According to LAK on r2SCAN geometries, a Zn atom (bonded to 4 O; 3.75 Å from the defect) at an O vacancy (charge +2; the missing O was bonded to 1 In, 1 Ga and 1 Zn; nearest metals In at 2.4 Å, Zn at 2.5 Å, Ga at 3.0 Å, Ga at 3.4 Å and Zn at 3.8 Å) in amorphous InGaZnO4 of low density (4.75 g/cm³) (remark: such values missed their lab check; a learned potential made the glass; includes a lasting rearrangement of the glass) has a quadrupole coupling C_Q of ⁶⁷Zn of 20.4 MHz.